Calculated properties

Within HISS, a Ga-site vacancy close to the interface of Si3N4 on the polar Al0.25Ga0.75N faces (0.7 Å deep in Al0.25Ga0.75N, measured from interface 1 (metal-polar (0001) face of Al0.25Ga0.75N against Si3N4), 4 N neighbours) (remark: one site in one model; includes a wider rearrangement of the stack; the same calculation in HSE06 missed its lab check) is found to have a defect transition level (+1/-1) above EV of Al0.25Ga0.75N of 2.42 eV.
Within HISS, O interstitial near SiO2 on both polar faces of Al0.25Ga0.75N (0.5 Å into the amorphous SiO2 from interface 2, the N face, (000-1), of Al0.25Ga0.75N against SiO2, bonded to 1 Ga + 1 Si at charge +2, bonded to 1 Ga + 1 Si at charge -2) (remark: one site in one model; includes a wider rearrangement of the stack; the defect moves or rebonds away from this site; an unsure charge correction; its depth differs with its charge; the same calculation in HSE06 missed its lab check) is found to have a defect transition level (0/-2) above EV of Al0.25Ga0.75N of 2.68 eV.
Within HSE06, an N vacancy near the interface of Al2O3 on Al0.25Ga0.75N(0001) (1.5 Å into the Al0.25Ga0.75N from interface 1, the Ga face, (0001), of Al0.25Ga0.75N against Al2O3) (remark: one site in one model; one charge is only metastable; this method missed its lab check) is found to have a defect transition level (-1/-2) above EV of Al0.25Ga0.75N of 4.29 eV and a defect transition level (-2/-3) above EV of Al0.25Ga0.75N of 4.29 eV.